compound & system & theory & remark & O 1s XPS binding energy shift (initial-state approximation) referenced to the mean of all O sites in the defect-free film [eV] & ΔE$_B$(O 1s, initial state) with respect to the same site in the defect-free cell [eV] \\
\hline
amorphous In-Ga-Zn oxide (In:Ga:Zn = 10:1:1) & O atom (bonded to 2 In and 1 Ga; 2.77 Å from the defect) at an O vacancy holding two H (charge +2; as one H on metal and a hydroxyl; the missing O was bonded to 2 In and 1 Ga; nearest metals Ga at 1.8 Å, In at 2.0 Å, In at 2.3 Å, In at 3.2 Å and In at 3.5 Å) & r2SCAN meta-GGA & not checked against measurements; a learned potential made the glass; without the cell's charged background, about 0.2 eV higher per unit of positive charge; with the core hole its sign may differ & 0.26 & 0.21 \\
amorphous InGaZnO_x (In/Ga/Zn molar ratio 4/2/3) & O atom (bonded to 3 In and 1 Zn; 2.79 Å from the defect) at an O vacancy with one H 3.4 Å away (charge -1; as H on metal; the missing O was bonded to 1 In, 1 Ga and 2 Zn; the metals nearest to the vacant site are In at 1.4 Å, In at 2.1 Å, In at 2.1 Å, Zn at 3.0 Å and Ga at 3.4 Å) & r2SCAN meta-GGA & not checked against measurements; a learned potential made the glass; metals trap two of the electrons, and in HSE06 such forms are almost never as stable as charge +1; without the cell's charged background, about 0.2 eV higher per unit of positive charge; with the core hole its sign may differ & -0.26 & -0.17 \\
amorphous InGaZnO_x (In/Ga/Zn molar ratio 2/3/1) & O atom (bonded to 1 In and 2 Ga; 3.07 Å from the defect) at an O vacancy (charge +2; the missing O was bonded to 2 Ga and 1 Zn; nearest metals Zn at 2.2 Å, In at 2.5 Å, Ga at 2.7 Å, Ga at 3.0 Å and Zn at 3.2 Å) & r2SCAN meta-GGA & not checked against measurements; a learned potential made the glass; without the cell's charged background, about 0.2 eV higher per unit of positive charge; with the core hole its sign may differ & -0.05 & 0.18 \\
amorphous In-Zn-O with In:Zn = 1:3 & O atom (bonded to 5 Zn; to 4 Zn without the defect; 3.86 Å from the defect) at an O vacancy (charge +2; the missing O was bonded to 1 In and 3 Zn; nearest metals Zn at 2.1 Å, Zn at 2.1 Å, In at 2.5 Å, Zn at 2.8 Å and In at 3.3 Å) & r2SCAN meta-GGA & not checked against measurements; a learned potential made the glass; without the cell's charged background, about 0.2 eV higher per unit of positive charge; with the core hole its sign may differ & 0.10 & 0.02 \\
low-density amorphous structure of InGaZnO$_4$ at 4.75 grams per cubic centimetre & O atom (bonded to 1 In and 3 Zn; to 1 Ga and 2 Zn without the defect; 2.66 Å from the defect) at an O vacancy holding two H (charge 0; as two H on metals; the missing O was bonded to 1 In and 3 Zn; nearest metals Zn at 1.8 Å, In at 1.9 Å, Zn at 2.0 Å, Zn at 3.2 Å and Zn at 3.2 Å) & r2SCAN meta-GGA & not checked against measurements; a learned potential made the glass; includes a lasting rearrangement of the glass; with the core hole its sign may differ & 0.10 & 0.76 \\
amorphous In-Ga-O with In:Ga = 2:1 & O atom (bonded to 1 In and 2 Ga; 2.92 Å from the defect) at an O vacancy (charge 0; the missing O was bonded to 2 In and 2 Ga; nearest metals Ga at 1.6 Å, Ga at 1.7 Å, In at 2.6 Å, In at 2.8 Å and Ga at 3.4 Å) & r2SCAN meta-GGA & not checked against measurements; a learned potential made the glass; includes a lasting rearrangement of the glass; with the core hole its sign may differ & 0.17 & -0.17 \\
amorphous In-Ga-Zn oxide (In:Ga:Zn = 3:2:1) & O atom (bonded to 2 In, 1 Ga and 1 Zn; 3.19 Å from the defect) at an O vacancy (charge 0; the missing O was bonded to 1 In, 2 Ga and 1 Zn; nearest metals Ga at 1.8 Å, In at 1.8 Å, Zn at 2.5 Å, Ga at 2.5 Å and Ga at 3.5 Å) & r2SCAN meta-GGA & not checked against measurements; a learned potential made the glass; with the core hole its sign may differ & -0.02 & 0.06 \\
amorphous InGaZnO_x (In/Ga/Zn molar ratio 3/1/2) & O atom (bonded to 3 In and 1 Zn; 3.95 Å from the defect) at interstitial H (charge -1; as a hydroxyl; nearest metals Ga at 2.3 Å, In at 2.6 Å, In at 2.8 Å, In at 2.8 Å and Ga at 3.0 Å) & r2SCAN meta-GGA & not checked against measurements; a learned potential made the glass; it may ionize in a larger cell; metals trap two of the electrons, and in HSE06 such forms are almost never as stable as charge +1; without the cell's charged background, about 0.2 eV higher per unit of positive charge; with the core hole its sign may differ & 0.40 & 0.18 \\